Be_Ga–Mn_Ga in hexagonal gallium nitride (charge -1, spin 2, about Cs symmetry, nucleus: Ga with 4 N at 1.92 to 1.96 Å, 3.23 Å from the atom with the most spin, mean of 2 alike) was studied in PBEsol on HSE06 geometries (remark: the isotropic part lacks core polarization), where its ⁶⁹Ga isotropic hyperfine coupling equals 13.4 MHz and its Ga-69 dipolar hyperfine constant A_dip (A∥ = A_iso + 2A_dip) equals 0.72 MHz.